First-principles data

The (100) surface of CsGaP (Immm) (5.8 Å film) was studied in DFT (PBEsol) (remark: doubtful: the run may have ended in a false, metastable or unconverged electronic or spin state), where its N(E) within ~0.2 eV of EF equals 0.848 states/eV per atom.
Ni5Al (P-62m, hexagonal) was studied in HSE06 hybrid DFT, where its N(E) within ~0.2 eV of EF equals 0.301 states/eV per atom, its spin polarization near the Fermi level equals -17.12 % and its largest single-site spin moment (m_max) equals 0.842 μB.
MgLa2Co2 (Immm, orthorhombic) was studied in DFT (PBEsol), where its N(E) within ~0.2 eV of EF equals 0.795 states/eV per atom.
Within DFT (PBEsol), a (001)-oriented film of NbV2Ga2 (about 10 Å thick ({110} on the underlying tetragonal axes), with Ta for the outermost V) is found to have a N(E) within ~0.2 eV of EF of 0.828 states/eV per atom.
Fe3Co2Ni2 (R3m) was studied in r2SCAN meta-GGA, where its N(E) within ~0.2 eV of EF equals 0.857 states/eV per atom, its spin polarization near the Fermi level equals -68.75 % and its largest single-site spin moment (m_max) equals 2.890 μB.
The (100) surface of RhCu2In (I-4m2) (5.8 Å film) was studied in r2SCAN meta-GGA, where its N(E) within ~0.2 eV of EF equals 0.345 states/eV per atom.
Hf2NbC3 (P-3m1) was studied in r2SCAN meta-GGA, where its N(E) within ~0.2 eV of EF equals 0.246 states/eV per atom.
Within vdW-DF3-opt2, Ba3SnN (P63/mmc, hexagonal) is found to have a N(E) within ~0.2 eV of EF of 0.960 states/eV per atom.
Within v2-sregTM, Co2AlSi2 (P-3m1, trigonal) is found to have a N(E) within ~0.2 eV of EF of 0.296 states/eV per atom.
Within WC, a (111)-oriented surface of L12 Pt3Sn (Pm-3m, cubic) (11.6 Å film) is found to have a N(E) within ~0.2 eV of EF of 0.772 states/eV per atom.
Within rVV10, a nanosheet of ordered Ga2S1.5Te1.5 (Cm, monoclinic) (2 layers) is found to have a N(E) within ~0.2 eV of EF of 0.162 states/eV per atom.
A (11-20)-oriented surface of ScAgGa (P63/mmc, hexagonal) (8.9 Å film) was studied in HSE06 hybrid DFT, where its N(E) within ~0.2 eV of EF equals 0.503 states/eV per atom.
A (0001)-oriented film of Ta5Mo2 (about 13 Å thick ({111} on the underlying cubic axes), with Nb for the outermost Ta) was studied in vdW-DF-C09, where its N(E) within ~0.2 eV of EF equals 1.073 states/eV per atom.
A (100)-oriented surface of LaCo2P2 (P4/nmm, tetragonal) (4.0 Å film) was studied in DFT (PBEsol), where its N(E) within ~0.2 eV of EF equals 0.735 states/eV per atom, its spin polarization near the Fermi level equals -34.62 % and its largest single-site spin moment (m_max) equals 0.559 μB.
CoPd2 (C2/m) was studied in HISS, where its N(E) within ~0.2 eV of EF equals 0.253 states/eV per atom, its spin polarization near the Fermi level equals -26.86 % and its largest single-site spin moment (m_max) equals 2.504 μB.
Within SG4, the (100) surface of NiBi4 (P4/nbm) (6.5 Å film) is found to have a N(E) within ~0.2 eV of EF of 0.614 states/eV per atom.
A (110)-oriented surface of Ba3Mg2 (P4/mmm, tetragonal) (12.1 Å film) was studied in HSE06 hybrid DFT, where its N(E) within ~0.2 eV of EF equals 0.985 states/eV per atom.
A (001)-oriented surface of ScNiP (Pnma, orthorhombic) (7.0 Å film) was studied in r2SCAN meta-GGA, where its N(E) within ~0.2 eV of EF equals 0.633 states/eV per atom.
The (100) surface of YAuCuSi2 (I-4m2) (6.1 Å film) was studied in DFT (PBEsol) (remark: doubtful), where its N(E) within ~0.2 eV of EF equals 0.519 states/eV per atom.
Within r2SCAN+SOC, the (100) surface of Zr2PtGe2 (P4/mbm) (9.8 Å film) is found to have a N(E) within ~0.2 eV of EF of 0.564 states/eV per atom.
Ti5Ni3 (P4/mmm, tetragonal) was studied in SOGGA, where its N(E) within ~0.2 eV of EF equals 1.100 states/eV per atom.
Within r2SCAN meta-GGA, a (10-11)-oriented surface of PtNi2Ge4 (R-3m, rhombohedral) (9.8 Å film) is found to have a N(E) within ~0.2 eV of EF of 0.425 states/eV per atom.
A (110)-oriented film of Ir2Co2NiAl5 (about 8 Å thick ({101} on the underlying tetragonal axes)) was studied in BLYP, where its N(E) within ~0.2 eV of EF equals 0.599 states/eV per atom.
A (100)-oriented film of Mn2Ga5 (about 9 Å thick, with Sn for the outermost Ga) was studied in HSE06 hybrid DFT, where its N(E) within ~0.2 eV of EF equals 0.344 states/eV per atom, its spin polarization near the Fermi level equals -26.67 % and its largest single-site spin moment (m_max) equals 3.874 μB.